Relaxed structures from a DFT study of S on O's site next to a vacancy of Zn in ZnO (P63mc)

They can include metastable forms and reference structures, such as a clean host or a free molecule. Learned potentials proposed many of the starting structures, and made any amorphous part.

A periodic cell (O149SZn149, charge +1, net moment 1 μB), relaxed in HSE06:
299
Lattice="16.2469 0 0 -8.1234 14.0702 0 0 0 15.663" pbc="T T T"
Zn 12.9 1.927 0.021
Zn -1.616 4.661 0.002
Zn 1.604 4.672 0.022
Zn 11.359 4.699 -0.001
Zn 3.233 7.505 -0.001
Zn 4.864 10.323 0.007
Zn 6.362 13.244 0.043
Zn -0.142 1.829 0.098
Zn 3.625 2.054 0.143
Zn 8.177 10.08 0.09
O 3.243 1.897 1.998
O 6.481 1.884 1.974
O 9.732 1.886 1.981
O 12.97 1.89 2
O -1.634 4.693 1.984
O 1.618 4.694 1.998
O 4.862 4.697 1.976
O 8.11 4.702 1.978
O 11.358 4.7 1.983
O -3.253 7.498 1.98
O 0 7.502 1.98
O 3.25 7.507 1.982
O 6.496 7.526 1.973
O 9.737 7.52 1.972
O -4.878 10.316 1.979
O -1.623 10.318 1.966
O 1.627 10.32 1.977
O 4.873 10.328 1.984
O 8.119 10.346 1.982
O -3.243 13.146 1.974
O 0.005 13.14 1.979
O 3.248 13.139 1.977
O -6.528 13.194 2.007
O 6.476 13.156 1.986
O -0.043 1.913 2.054
Zn -4.904 12.221 2.515
Zn 4.887 0.917 2.641
Zn 8.113 0.939 2.609
Zn 11.347 0.941 2.619
Zn 1.593 0.961 2.633
Zn 6.493 3.759 2.611
Zn 9.735 3.761 2.61
Zn 12.982 3.771 2.622
Zn -1.628 6.573 2.609
Zn 1.622 6.58 2.617
Zn 4.875 6.579 2.614
Zn 8.119 6.577 2.608
Zn 11.366 6.576 2.608
Zn -3.246 9.383 2.59
Zn -0.003 9.383 2.597
Zn 3.244 9.383 2.611
Zn 6.483 9.392 2.632
Zn 9.768 9.388 2.626
Zn -1.625 12.191 2.587
Zn 1.621 12.194 2.605
Zn 4.856 12.197 2.628
Zn 8.126 12.241 2.585
Zn 14.579 0.959 2.663
Zn -0.016 3.79 2.653
Zn 3.239 3.793 2.656
O -4.886 12.205 4.542
O 4.867 0.95 4.606
O 8.113 0.944 4.59
O 11.362 0.942 4.6
O 14.608 0.945 4.63
O 1.619 0.963 4.614
O -0.005 3.768 4.629
O 3.247 3.764 4.62
O 6.491 3.759 4.592
O 9.739 3.758 4.593
O 12.99 3.761 4.603
O -1.627 6.569 4.593
O 1.626 6.57 4.599
O 4.875 6.572 4.595
O 8.116 6.574 4.589
O 11.364 6.573 4.59
O -3.25 9.382 4.577
O 0.002 9.38 4.582
O 3.251 9.382 4.594
O 6.495 9.388 4.601
O 9.737 9.386 4.594
O -1.626 12.196 4.575
O 1.624 12.196 4.588
O 4.869 12.198 4.603
O 8.113 12.205 4.578
Zn -0.01 1.89 5.241
Zn 3.247 1.885 5.242
Zn 6.498 1.884 5.226
Zn 9.736 1.883 5.22
Zn 12.976 1.889 5.235
Zn -1.638 4.703 5.236
Zn 1.62 4.704 5.247
Zn 4.878 4.702 5.237
Zn 8.117 4.698 5.219
Zn 11.361 4.699 5.221
Zn -3.254 7.51 5.209
Zn -0.004 7.509 5.218
Zn 3.248 7.509 5.225
Zn 6.498 7.51 5.228
Zn 9.743 7.509 5.221
Zn -4.871 10.334 5.181
Zn -1.624 10.319 5.198
Zn 1.62 10.32 5.214
Zn 4.867 10.322 5.231
Zn 8.121 10.333 5.216
Zn -6.498 13.139 5.196
Zn -3.259 13.123 5.186
Zn -0.005 13.133 5.207
Zn 3.24 13.136 5.225
Zn 6.494 13.132 5.231
O -0.004 1.878 7.227
O 3.249 1.881 7.225
O 6.498 1.882 7.207
O 9.742 1.881 7.203
O 12.988 1.881 7.217
O -1.628 4.691 7.218
O 1.624 4.691 7.228
O 4.873 4.694 7.219
O 8.118 4.695 7.203
O 11.367 4.693 7.204
O -3.249 7.499 7.194
O 0 7.502 7.204
O 3.249 7.504 7.21
O 6.496 7.508 7.212
O 9.744 7.504 7.203
O -4.873 10.311 7.17
O -1.622 10.316 7.182
O 1.624 10.317 7.199
O 4.873 10.318 7.213
O 8.12 10.32 7.2
O -6.502 13.135 7.195
O -3.243 13.135 7.174
O 0.002 13.135 7.191
O 3.246 13.133 7.207
O 6.493 13.134 7.214
Zn 1.623 0.939 7.826
Zn 4.879 0.931 7.818
Zn 8.122 0.935 7.824
Zn 11.361 0.939 7.828
Zn 14.611 0.941 7.828
Zn -0.005 3.758 7.841
Zn 3.251 3.758 7.845
Zn 6.5 3.754 7.835
Zn 9.743 3.756 7.826
Zn 12.989 3.76 7.834
Zn -1.626 6.57 7.831
Zn 1.622 6.572 7.838
Zn 4.873 6.572 7.838
Zn 8.123 6.568 7.831
Zn 11.373 6.57 7.824
Zn -3.246 9.378 7.802
Zn -0.003 9.381 7.822
Zn 3.244 9.381 7.829
Zn 6.499 9.383 7.833
Zn 9.752 9.383 7.812
Zn -4.861 12.185 7.775
Zn -1.622 12.19 7.804
Zn 1.619 12.192 7.823
Zn 4.865 12.194 7.832
Zn 8.119 12.193 7.814
O 1.629 0.935 9.832
O 4.878 0.935 9.809
O 8.123 0.934 9.81
O 11.366 0.936 9.813
O 14.615 0.938 9.822
O 0 3.744 9.832
O 3.25 3.75 9.838
O 6.498 3.752 9.822
O 9.744 3.754 9.812
O 12.996 3.756 9.82
O -1.619 6.556 9.817
O 1.625 6.558 9.824
O 4.874 6.567 9.826
O 8.122 6.566 9.817
O 11.374 6.567 9.809
O -3.234 9.366 9.785
O 0.004 9.372 9.807
O 3.249 9.376 9.816
O 6.501 9.381 9.825
O 9.745 9.379 9.802
O -4.842 12.171 9.756
O -1.613 12.183 9.787
O 1.626 12.188 9.808
O 4.869 12.192 9.82
O 8.114 12.185 9.81
Zn -6.464 13.091 10.329
Zn -0.012 1.872 10.423
Zn 3.269 1.875 10.42
Zn 6.505 1.873 10.431
Zn 9.743 1.878 10.43
Zn 12.982 1.881 10.429
Zn -1.627 4.687 10.448
Zn 1.62 4.689 10.449
Zn 4.88 4.693 10.442
Zn 8.125 4.691 10.439
Zn 11.368 4.693 10.433
Zn -3.243 7.501 10.43
Zn -0.001 7.503 10.439
Zn 3.244 7.504 10.44
Zn 6.501 7.503 10.438
Zn 9.752 7.503 10.428
Zn -4.855 10.302 10.404
Zn -1.622 10.312 10.427
Zn 1.621 10.315 10.433
Zn 4.868 10.314 10.434
Zn 8.13 10.307 10.43
Zn -3.233 13.117 10.409
Zn -0.001 13.124 10.427
Zn 3.24 13.132 10.434
Zn 6.488 13.133 10.42
O -6.443 13.067 12.319
O 0.017 1.829 12.447
O 6.5 1.878 12.422
O 9.744 1.881 12.417
O 12.984 1.88 12.414
O -1.608 4.659 12.439
O 1.618 4.667 12.443
O 4.869 4.685 12.436
O 8.118 4.693 12.428
O 11.368 4.688 12.42
O -3.236 7.483 12.415
O 0.005 7.491 12.425
O 3.244 7.497 12.429
O 6.501 7.513 12.431
O 9.748 7.501 12.418
O -4.857 10.279 12.374
O -1.619 10.309 12.412
O 1.627 10.312 12.42
O 4.876 10.315 12.427
O -3.224 13.131 12.381
O 0.006 13.126 12.411
O 3.253 13.132 12.423
O 6.507 13.132 12.428
O 3.242 1.852 12.454
O 8.134 10.337 12.452
Zn 1.641 0.849 12.819
Zn 8.16 12.221 12.901
Zn 4.897 0.906 13.025
Zn 8.128 0.927 13.029
Zn 11.36 0.939 13.04
Zn 14.587 0.944 13.044
Zn 3.248 3.747 13.036
Zn 6.502 3.748 13.046
Zn 9.746 3.753 13.044
Zn 12.989 3.754 13.045
Zn -1.617 6.549 13.045
Zn 4.872 6.571 13.033
Zn 8.128 6.568 13.043
Zn 11.381 6.565 13.033
Zn -3.239 9.366 13.048
Zn 0 9.372 13.042
Zn 3.244 9.376 13.045
Zn 6.499 9.386 13.034
Zn 9.78 9.377 13.021
Zn -1.621 12.183 13.048
Zn 1.623 12.187 13.039
Zn 4.867 12.19 13.031
Zn 0.005 3.72 13.068
Zn 1.621 6.556 13.052
Zn -4.825 12.151 13.062
O -4.675 12.052 14.948
O 4.915 0.926 15.021
O 8.142 0.927 15.018
O 11.341 0.933 15.028
O 14.494 0.994 15.023
O 3.251 3.75 15.037
O 6.487 3.752 15.039
O 9.736 3.759 15.033
O 12.984 3.774 15.033
O -1.597 6.521 15.032
O 1.628 6.533 15.041
O 4.873 6.591 15.025
O 8.118 6.581 15.035
O 11.381 6.559 15.021
O -3.208 9.313 15.025
O 0.015 9.362 15.028
O 3.261 9.377 15.033
O 6.522 9.424 15.034
O 9.77 9.365 15.014
O -1.572 12.187 15.026
O 1.644 12.181 15.025
O 4.89 12.193 15.026
O 8.265 12.769 14.976
O 0.019 3.653 15.065
S -6.918 13.937 15.314
Zn -1.622 10.312 15.636
Zn -3.253 13.083 15.645
Zn 6.567 1.871 15.656
Zn 9.737 1.886 15.661
Zn 4.897 4.743 15.658
Zn 8.119 4.7 15.658
Zn -3.222 7.465 15.657
Zn 0.003 7.495 15.657
Zn 6.492 7.509 15.655
Zn 9.774 7.474 15.653
Zn -4.825 10.308 15.651
Zn 1.624 10.31 15.654
Zn 0.022 13.121 15.656
Zn 3.237 13.133 15.656

A periodic cell (O149SZn149), relaxed in HSE06:
299
Lattice="16.2469 0 0 -8.1234 14.0702 0 0 0 15.663" pbc="T T T"
Zn 6.528 1.872 0.01
Zn 9.748 1.878 -0.001
Zn 12.967 1.872 0.01
Zn -1.606 4.64 0.009
Zn 1.624 4.63 0.035
Zn 4.854 4.64 0.009
Zn 8.123 4.678 0
Zn 11.373 4.678 0
S 1.624 0.094 0.1
Zn -0.054 1.783 0.146
Zn 3.302 1.783 0.146
O -6.499 13.475 1.678
O 6.521 1.898 1.998
O 9.748 1.89 1.986
O 12.974 1.898 1.998
O -1.641 4.718 1.995
O 1.624 4.708 2.02
O 4.889 4.718 1.995
O 8.128 4.701 1.987
O 11.367 4.701 1.987
O -3.259 7.517 1.983
O -0.003 7.513 1.985
O 3.252 7.513 1.985
O 6.508 7.517 1.983
O 9.748 7.512 1.976
O -1.631 10.332 1.967
O 1.624 10.324 1.978
O 4.879 10.332 1.967
O -4.894 10.355 1.966
O 8.142 10.355 1.967
O 0.01 13.146 1.987
O 3.239 13.146 1.987
O -3.224 13.19 1.969
O 6.472 13.19 1.969
O -0.059 1.958 2.124
O 3.308 1.958 2.124
Zn -4.839 12.238 2.457
Zn 8.087 12.238 2.457
Zn 8.136 0.945 2.615
Zn 11.36 0.945 2.615
Zn 6.508 3.771 2.62
Zn 9.748 3.762 2.614
Zn 12.987 3.771 2.62
Zn -1.635 6.595 2.612
Zn 1.624 6.596 2.617
Zn 4.883 6.595 2.612
Zn 8.127 6.576 2.605
Zn 11.368 6.576 2.605
Zn -3.26 9.401 2.575
Zn -0.007 9.394 2.593
Zn 3.255 9.394 2.593
Zn 6.508 9.401 2.575
Zn 9.748 9.389 2.579
Zn -1.616 12.204 2.584
Zn 1.624 12.194 2.608
Zn 4.865 12.204 2.584
Zn 4.92 0.965 2.66
Zn 14.575 0.965 2.66
Zn 1.624 1.177 2.732
Zn -0.025 3.84 2.676
Zn 3.273 3.84 2.676
O -4.908 12.246 4.461
O 8.157 12.246 4.461
O 8.126 0.946 4.601
O 11.37 0.946 4.601
O 4.881 0.96 4.638
O 14.614 0.96 4.638
O 6.501 3.768 4.607
O 9.748 3.762 4.601
O 12.994 3.768 4.607
O -1.63 6.587 4.599
O 1.624 6.588 4.605
O 4.879 6.587 4.599
O 8.125 6.579 4.592
O 11.37 6.579 4.592
O -3.257 9.404 4.566
O -0.002 9.391 4.583
O 3.25 9.391 4.583
O 6.505 9.404 4.566
O 9.748 9.397 4.565
O -1.632 12.205 4.574
O 1.624 12.2 4.594
O 4.881 12.205 4.574
O 1.624 0.984 4.661
O -0.005 3.79 4.656
O 3.253 3.79 4.656
Zn -4.881 10.363 5.145
Zn 8.129 10.363 5.145
Zn 6.517 1.895 5.236
Zn 9.748 1.886 5.225
Zn 12.978 1.895 5.236
Zn -1.646 4.722 5.246
Zn 4.894 4.722 5.246
Zn 8.128 4.708 5.225
Zn 11.367 4.708 5.225
Zn -3.259 7.532 5.208
Zn -0.004 7.522 5.224
Zn 3.252 7.522 5.224
Zn 6.507 7.532 5.208
Zn 9.748 7.526 5.205
Zn -1.627 10.328 5.198
Zn 1.624 10.323 5.211
Zn 4.875 10.328 5.198
Zn -3.266 13.132 5.177
Zn -0.005 13.136 5.211
Zn 3.253 13.136 5.211
Zn 6.514 13.132 5.177
Zn -6.499 13.155 5.204
Zn -0.024 1.913 5.267
Zn 3.273 1.913 5.267
Zn 1.624 4.728 5.261
O -4.875 10.333 7.137
O 8.123 10.333 7.137
O 6.506 1.885 7.217
O 9.748 1.881 7.209
O 12.989 1.885 7.218
O -1.633 4.701 7.228
O 1.624 4.704 7.241
O 4.881 4.701 7.228
O 8.124 4.696 7.21
O 11.371 4.696 7.21
O -3.252 7.512 7.193
O -0.001 7.508 7.211
O 3.25 7.508 7.211
O 6.5 7.512 7.193
O 9.748 7.511 7.189
O -1.625 10.321 7.184
O 1.624 10.318 7.198
O 4.873 10.321 7.184
O -6.499 13.142 7.187
O -3.253 13.13 7.164
O -0.001 13.135 7.196
O 3.249 13.134 7.196
O 6.501 13.13 7.164
O 0.001 1.883 7.253
O 3.247 1.883 7.253
Zn 4.889 0.927 7.814
Zn 8.129 0.936 7.832
Zn 11.366 0.936 7.832
Zn 14.606 0.927 7.814
Zn -0.006 3.773 7.847
Zn 3.254 3.773 7.847
Zn 6.505 3.759 7.847
Zn 9.748 3.757 7.834
Zn 12.99 3.759 7.847
Zn -1.631 6.582 7.84
Zn 4.879 6.582 7.84
Zn 8.125 6.576 7.823
Zn 11.37 6.576 7.823
Zn -3.258 9.392 7.8
Zn -0.004 9.388 7.827
Zn 3.252 9.388 7.827
Zn 6.507 9.392 7.8
Zn 9.748 9.396 7.781
Zn -4.867 12.189 7.794
Zn -1.627 12.194 7.81
Zn 1.624 12.194 7.821
Zn 4.876 12.194 7.81
Zn 8.115 12.189 7.794
Zn 1.624 0.936 7.858
Zn 1.624 6.584 7.852
O 4.888 0.924 9.801
O 8.126 0.93 9.814
O 11.369 0.93 9.814
O 14.607 0.924 9.801
O 6.495 3.748 9.831
O 9.748 3.749 9.818
O 13 3.748 9.831
O 0 3.755 9.835
O 3.249 3.755 9.835
O -1.623 6.56 9.825
O 1.624 6.557 9.837
O 4.871 6.56 9.825
O 8.121 6.563 9.808
O 11.374 6.563 9.808
O -3.245 9.371 9.784
O -0.001 9.373 9.812
O 3.249 9.373 9.812
O 6.493 9.371 9.784
O 9.748 9.376 9.765
O -4.856 12.17 9.769
O -1.623 12.184 9.793
O 1.624 12.186 9.805
O 4.871 12.184 9.793
O 8.105 12.17 9.769
O 1.624 0.916 9.881
Zn -0.046 1.883 10.398
Zn 3.294 1.883 10.398
Zn 6.508 1.867 10.444
Zn 9.748 1.872 10.442
Zn 12.987 1.867 10.444
Zn 8.125 4.691 10.443
Zn 11.37 4.691 10.443
Zn -3.251 7.505 10.438
Zn 6.499 7.505 10.438
Zn 9.748 7.508 10.424
Zn -4.872 10.295 10.422
Zn -1.63 10.311 10.433
Zn 1.624 10.312 10.438
Zn 4.878 10.311 10.433
Zn 8.12 10.295 10.422
Zn -6.499 13.039 10.371
Zn -3.246 13.114 10.434
Zn -0.002 13.12 10.434
Zn 3.25 13.12 10.434
Zn 6.494 13.114 10.434
Zn -1.63 4.692 10.463
Zn 1.624 4.687 10.474
Zn 4.878 4.692 10.463
Zn -0.001 7.503 10.452
Zn 3.25 7.503 10.452
O -0.001 1.842 12.427
O 3.249 1.842 12.427
O 6.497 1.865 12.427
O 9.748 1.868 12.424
O 12.998 1.865 12.427
O 8.119 4.677 12.426
O 11.376 4.676 12.426
O -3.24 7.481 12.419
O 0.005 7.484 12.437
O 3.243 7.484 12.437
O 6.489 7.481 12.419
O 9.748 7.48 12.407
O -4.875 10.279 12.386
O -1.627 10.303 12.416
O 1.624 10.304 12.422
O 4.875 10.303 12.416
O 8.124 10.279 12.386
O -6.499 13.046 12.369
O -3.249 13.128 12.4
O -0.001 13.121 12.414
O 3.249 13.121 12.414
O 6.497 13.128 12.4
O 1.624 4.65 12.464
O -1.606 4.657 12.45
O 4.854 4.657 12.45
Zn 1.624 0.855 12.579
Zn 8.126 0.922 13.047
Zn 11.369 0.922 13.047
Zn 9.748 3.744 13.049
Zn 8.121 6.558 13.044
Zn 11.374 6.558 13.044
Zn 9.748 9.364 13.034
Zn -1.634 12.182 13.05
Zn 1.624 12.183 13.043
Zn 4.882 12.182 13.05
Zn 4.891 0.906 13.069
Zn 14.604 0.906 13.069
Zn 0.003 3.713 13.098
Zn 3.245 3.713 13.098
Zn 6.5 3.738 13.058
Zn 12.995 3.738 13.058
Zn -1.623 6.547 13.057
Zn 1.624 6.542 13.068
Zn 4.871 6.547 13.057
Zn -3.257 9.368 13.055
Zn -0.004 9.369 13.05
Zn 3.252 9.369 13.05
Zn 6.505 9.368 13.055
Zn -4.869 12.156 13.102
Zn 8.117 12.156 13.102
O 4.914 0.945 15.046
O 8.138 0.935 15.033
O 11.358 0.935 15.033
O 14.581 0.945 15.046
O 6.496 3.743 15.044
O 9.748 3.748 15.035
O 12.999 3.743 15.044
O -1.6 6.507 15.042
O 4.848 6.507 15.042
O 8.118 6.541 15.03
O 11.377 6.541 15.03
O -3.213 9.297 15.031
O 6.461 9.297 15.031
O 9.748 9.327 15.018
O 0.006 9.351 15.035
O 3.242 9.351 15.035
O -4.615 12.021 14.972
O 7.864 12.021 14.972
O -1.557 12.181 15.026
O 1.624 12.177 15.027
O 4.805 12.181 15.026
O 0.018 3.629 15.088
O 3.23 3.629 15.088
O 1.624 6.502 15.056
Zn 9.748 7.472 15.649
Zn -4.87 10.272 15.618
Zn -1.635 10.308 15.631
Zn 1.624 10.305 15.649
Zn 4.883 10.308 15.631
Zn 8.118 10.272 15.618
Zn -3.221 13.113 15.62
Zn 6.469 13.113 15.62
Zn -3.231 7.451 15.656
Zn 0.006 7.481 15.659
Zn 3.242 7.481 15.659
Zn 6.479 7.451 15.656
Zn 0.023 13.131 15.66
Zn 3.225 13.131 15.66

A periodic cell (O149SZn149, charge -2), relaxed in HSE06:
299
Lattice="16.2469 0 0 -8.1234 14.0702 0 0 0 15.663" pbc="T T T"
Zn -0.063 1.876 0.031
Zn 3.311 1.876 0.031
Zn 6.533 1.882 0.01
Zn 9.747 1.885 0.01
Zn 12.962 1.882 0.01
Zn -1.63 4.686 0.006
Zn 1.624 4.662 0
Zn 4.878 4.686 0.006
Zn 8.127 4.692 0.009
Zn 11.367 4.692 0.009
Zn -3.244 7.481 0.003
Zn 6.492 7.481 0.003
Zn 0.009 13.139 0.002
Zn 3.239 13.139 0.002
O -0.047 1.928 2.035
O 3.295 1.928 2.035
O 6.516 1.887 1.999
O 9.747 1.886 1.997
O 12.978 1.887 1.999
O -1.636 4.705 1.993
O 1.624 4.705 1.991
O 4.884 4.705 1.993
O 8.127 4.692 1.996
O 11.368 4.692 1.996
O -3.249 7.494 1.993
O -0.001 7.509 1.989
O 3.249 7.509 1.989
O 6.497 7.494 1.993
O 9.747 7.499 1.988
O -4.867 10.298 1.978
O -1.622 10.319 1.977
O 1.624 10.321 1.987
O 4.87 10.319 1.977
O 8.115 10.298 1.978
O -3.227 13.146 1.976
O 0.012 13.142 1.993
O 3.236 13.142 1.993
O 6.475 13.146 1.976
Zn 1.624 0.965 2.541
Zn 4.881 0.935 2.616
Zn 8.127 0.939 2.619
Zn 11.368 0.939 2.619
Zn 14.613 0.935 2.616
Zn -0.005 3.781 2.632
Zn 3.253 3.781 2.632
Zn 6.498 3.757 2.617
Zn 9.747 3.756 2.621
Zn 12.997 3.757 2.617
Zn -1.624 6.575 2.617
Zn 1.624 6.576 2.611
Zn 4.872 6.575 2.617
Zn 8.125 6.571 2.613
Zn 11.37 6.571 2.613
Zn -3.248 9.381 2.594
Zn -0.004 9.387 2.602
Zn 3.252 9.387 2.602
Zn 6.496 9.381 2.594
Zn 9.747 9.393 2.594
Zn -4.856 12.189 2.567
Zn -1.624 12.198 2.591
Zn 1.624 12.194 2.613
Zn 4.872 12.198 2.591
Zn 8.104 12.189 2.567
O -6.499 13.132 2.566
O 4.893 0.948 4.606
O 8.131 0.943 4.607
O 11.364 0.943 4.607
O 14.602 0.948 4.606
O 1.624 1.034 4.611
O -0.01 3.791 4.616
O 3.258 3.791 4.616
O 6.503 3.762 4.606
O 9.747 3.755 4.609
O 12.992 3.762 4.606
O -1.622 6.573 4.604
O 1.624 6.579 4.6
O 4.87 6.573 4.604
O 8.122 6.563 4.601
O 11.373 6.563 4.601
O -3.233 9.362 4.585
O 0.004 9.381 4.593
O 3.244 9.381 4.593
O 6.481 9.362 4.585
O 9.747 9.366 4.586
O -4.795 12.152 4.619
O -1.598 12.193 4.584
O 1.624 12.193 4.601
O 4.846 12.193 4.584
O 8.043 12.152 4.619
Zn -6.499 13.139 4.931
Zn -0.009 1.893 5.202
Zn 3.257 1.893 5.202
Zn 6.505 1.883 5.224
Zn 9.747 1.881 5.234
Zn 12.989 1.884 5.224
Zn -1.635 4.702 5.235
Zn 1.624 4.702 5.229
Zn 4.883 4.702 5.235
Zn 8.125 4.694 5.231
Zn 11.37 4.694 5.231
Zn -3.25 7.504 5.222
Zn 0 7.511 5.225
Zn 3.248 7.511 5.225
Zn 6.498 7.504 5.222
Zn 9.747 7.504 5.217
Zn -4.868 10.304 5.2
Zn -1.627 10.322 5.206
Zn 1.624 10.319 5.22
Zn 4.875 10.322 5.206
Zn 8.116 10.304 5.2
Zn -3.23 13.134 5.206
Zn 0.004 13.134 5.222
Zn 3.244 13.134 5.222
Zn 6.478 13.134 5.206
O -6.499 13.133 7.066
O -0.016 1.892 7.197
O 3.264 1.892 7.197
O 6.512 1.886 7.209
O 9.747 1.88 7.219
O 12.983 1.886 7.209
O -1.632 4.698 7.219
O 1.624 4.703 7.215
O 4.88 4.698 7.219
O 8.125 4.692 7.217
O 11.37 4.692 7.217
O -3.248 7.499 7.209
O 0 7.508 7.214
O 3.248 7.508 7.214
O 6.496 7.499 7.209
O 9.747 7.491 7.202
O -4.87 10.295 7.188
O -1.619 10.317 7.195
O 1.624 10.319 7.209
O 4.867 10.317 7.195
O 8.118 10.295 7.188
O -3.227 13.14 7.194
O 0.006 13.134 7.208
O 3.242 13.134 7.208
O 6.475 13.14 7.194
Zn 1.624 0.91 7.73
Zn -4.895 12.205 7.721
Zn 8.143 12.205 7.721
Zn 4.877 0.94 7.809
Zn 8.123 0.936 7.839
Zn 11.372 0.936 7.839
Zn 14.618 0.94 7.809
Zn 0 3.754 7.827
Zn 3.248 3.754 7.827
Zn 6.499 3.754 7.842
Zn 9.747 3.754 7.843
Zn 12.996 3.754 7.842
Zn -1.625 6.571 7.844
Zn 1.624 6.572 7.844
Zn 4.873 6.571 7.844
Zn 8.122 6.57 7.838
Zn 11.373 6.57 7.838
Zn -3.247 9.384 7.823
Zn -0.003 9.385 7.837
Zn 3.251 9.385 7.837
Zn 6.495 9.384 7.823
Zn 9.747 9.378 7.809
Zn -1.625 12.192 7.826
Zn 1.624 12.194 7.838
Zn 4.873 12.192 7.826
O 1.624 0.932 9.733
O -4.862 12.184 9.716
O 8.11 12.184 9.716
O 4.881 0.941 9.789
O 8.124 0.937 9.822
O 11.371 0.937 9.822
O 14.614 0.941 9.789
O 0.001 3.76 9.81
O 3.247 3.76 9.81
O 6.498 3.754 9.825
O 9.747 3.753 9.827
O 12.996 3.754 9.825
O -1.624 6.566 9.827
O 1.624 6.569 9.828
O 4.872 6.566 9.827
O 8.122 6.566 9.821
O 11.373 6.566 9.821
O -3.239 9.375 9.802
O 0 9.381 9.822
O 3.248 9.381 9.822
O 6.487 9.375 9.802
O 9.747 9.371 9.786
O -1.618 12.189 9.805
O 1.624 12.194 9.822
O 4.866 12.189 9.805
Zn -6.499 13.107 10.33
Zn 0.009 1.862 10.393
Zn 3.239 1.862 10.393
Zn 6.49 1.87 10.446
Zn 9.747 1.873 10.45
Zn 13.005 1.87 10.446
Zn 9.747 7.514 10.445
Zn -4.877 10.331 10.402
Zn 8.125 10.331 10.402
Zn -3.267 13.125 10.404
Zn 6.515 13.126 10.404
Zn -1.621 4.686 10.451
Zn 1.624 4.686 10.45
Zn 4.869 4.686 10.451
Zn 8.121 4.693 10.452
Zn 11.374 4.693 10.452
Zn -3.251 7.512 10.451
Zn -0.001 7.508 10.454
Zn 3.249 7.508 10.454
Zn 6.499 7.512 10.451
Zn -1.631 10.322 10.452
Zn 1.624 10.32 10.452
Zn 4.879 10.322 10.452
Zn -0.008 13.129 10.451
Zn 3.256 13.129 10.451
O -6.499 13.078 12.278
O 0.001 1.87 12.369
O 3.247 1.87 12.369
O 6.5 1.879 12.424
O 9.747 1.876 12.431
O 12.995 1.879 12.424
O -1.62 4.684 12.434
O 1.624 4.684 12.435
O 4.868 4.684 12.434
O 8.121 4.689 12.434
O 11.373 4.689 12.434
O -3.247 7.502 12.429
O 0.002 7.505 12.437
O 3.246 7.505 12.437
O 6.495 7.502 12.429
O 9.747 7.493 12.425
O -4.879 10.294 12.366
O -1.63 10.321 12.43
O 1.624 10.316 12.433
O 4.878 10.321 12.43
O 8.127 10.294 12.366
O -3.249 13.147 12.37
O -0.004 13.13 12.429
O 3.252 13.13 12.429
O 6.497 13.147 12.37
Zn 1.624 0.874 12.979
Zn 4.856 0.928 13.046
Zn 14.639 0.928 13.046
Zn 9.747 9.395 13.035
Zn 8.117 0.934 13.054
Zn 11.378 0.934 13.054
Zn 0.005 3.718 13.054
Zn 3.243 3.718 13.054
Zn 6.494 3.747 13.059
Zn 13.001 3.747 13.059
Zn 9.747 3.751 13.057
Zn -1.626 6.564 13.057
Zn 1.624 6.558 13.064
Zn 4.874 6.564 13.057
Zn 8.121 6.572 13.056
Zn 11.374 6.572 13.056
Zn -3.275 9.4 13.064
Zn -0.01 9.388 13.062
Zn 3.258 9.388 13.062
Zn 6.523 9.4 13.064
Zn -4.91 12.203 13.058
Zn -1.663 12.208 13.065
Zn 1.624 12.198 13.057
Zn 4.911 12.208 13.065
Zn 8.158 12.203 13.058
O -4.602 12.02 14.91
O 7.85 12.02 14.91
O 8.146 0.945 15.038
O 11.348 0.945 15.038
O 4.949 0.961 15.024
O 14.546 0.961 15.024
O -0.018 3.754 15.04
O 3.266 3.754 15.04
O 6.51 3.761 15.044
O 9.747 3.756 15.043
O 12.985 3.761 15.044
O -1.615 6.552 15.04
O 1.624 6.553 15.048
O 4.863 6.552 15.04
O 8.124 6.554 15.041
O 11.371 6.554 15.041
O -3.221 9.318 15.036
O 6.469 9.318 15.036
O 9.747 9.348 15.021
O 0.001 9.376 15.045
O 3.247 9.376 15.045
O -1.573 12.202 15.037
O 1.624 12.192 15.039
O 4.821 12.202 15.037
S 1.624 0.48 15.207
Zn -4.88 10.317 15.641
Zn -1.65 10.334 15.639
Zn 4.898 10.334 15.639
Zn 8.128 10.318 15.641
Zn -3.279 13.14 15.635
Zn 6.527 13.14 15.635
Zn 0 7.503 15.661
Zn 3.248 7.503 15.661
Zn 9.747 7.503 15.661
Zn 1.624 10.32 15.659
